Crystal, Space group, Theory, Result
tetragonal V5NiPt4, No. 123, r2SCAN, ρ × λ (worst axis) 14.2 ×10⁻¹⁶ Ω m²; spin polarization P of the electric current 5 %
orthorhombic Co3Rh5, No. 65, r2SCAN, ρ × λ (worst axis) 8.18 ×10⁻¹⁶ Ω m²; spin polarization P of the electric current 0.0 %
monoclinic Sn3AsSe2, No. 15, r2SCAN+rVV10, ρ × λ (worst axis) 20.8 ×10⁻¹⁶ Ω m²
ZrNi2Ge2, P4/nmm, r2SCAN, ρ × λ (worst axis) 21.4 ×10⁻¹⁶ Ω m²